DFT results

formula, space group, case, method, remark, result
SnHg3Se4, I-42m, "(100) surface, 15.7 Å film", WC, -, computed band gap 0.25 eV
Al3Co3Ti2W, "Amm2, No. 38", -, r2SCAN meta-GGA, -, volume 13.6 Å³ per atom
Ge2MoSi6W3, "C2/m, No. 12", -, SevenNet-0 (machine-learned potential), -, formation energy -0.35 eV per atom
Mo2NiRu3, "P-6m2, No. 187", "(11-20) surface, film 5.4 angstroms in thickness", r2SCAN meta-GGA, doubtful, surface energy 2.75 J/m²
AuBe12, "I4/mmm, No. 139", -, r2SCAN+D3(BJ), -, density of states within about 0.4 eV of the Fermi level 0.220 states/eV per atom
AuPt9Rh2, "P4/mmm, No. 123", "neutral Au antisite on the Pt site (site 3 of 4), cell size N_atoms = 24", r2SCAN-L, -, density of states within about 0.4 eV of the Fermi level 1.468 states/eV per atom
NO5V2W, "Cmm2, No. 35", closely spaced impurity pair, HSE06 hybrid DFT, -, density of states within about 0.4 eV of the Fermi level 0.025 states/eV per atom; spin polarisation near the Fermi level 99.45 %; net spin moment of the cell 6 μB; largest spin moment on one atom 1.510 μB
Au2Ni7, "P-31m, No. 162", -, r2SCAN+rVV10, -, density of states within about 0.4 eV of the Fermi level 1.102 states/eV per atom; spin polarisation near the Fermi level -70.69 %; largest spin moment on one atom 0.845 μB
FeH2O5P, "C2/c, No. 15", "Mn substitutional on Fe, substituted fraction x = 1/4", HSE12, not the ground state, computed widest gap near the Fermi level 4.229 eV; computed gap between filled and empty levels 4.229 eV; net spin moment of the cell 19 μB; largest spin moment on one atom 4.233 μB
Rh3W, "Pmmn, No. 59", "(001) surface, film 9.5 angstroms in thickness", r2SCAN meta-GGA, -, work function 4.95 eV
BCuSe2, "Pna21, No. 33", "(010) surface, film 11.0 angstroms in thickness", N12-SX, -, electron affinity 3.03 eV
Ge3Rh5, "Pbam, No. 55", "(100) surface, film 10.8 angstroms in thickness", r2SCAN meta-GGA, -, work function 4.51 eV
arsenopyrite-type IrN2, -, "Ru substitutional on Ir, substituted fraction x = 1/12", PET-OMat-S (machine-learned potential), doubtful: the cell isn't fully relaxed, substitution energy -0.15 eV
Al2Co3Ti2, "R3m, No. 160", "(11-20) surface, film 5.5 angstroms in thickness", r2SCAN meta-GGA, "doubtful: the cells may differ in a second way, such as a distortion that only some of them made, so their differences needn't come from the stated change", surface energy 1.54 J/m²
β-Ge3N4, P63/m, "Li substituting for Ge, 1 in 18", r2SCAN meta-GGA, -, lattice constant a 8.067 Å; lattice constant c 3.084 Å; mean distance from the doped site to its 4 nearest neighbours 1.911 Å; change in volume per atom 1.014 %
Co5Fe, "R32, No. 155", -, DFT (PBEsol), -, density of states within about 0.4 eV of the Fermi level 1.240 states/eV per atom; spin polarisation near the Fermi level -25.64 %; largest spin moment on one atom 2.411 μB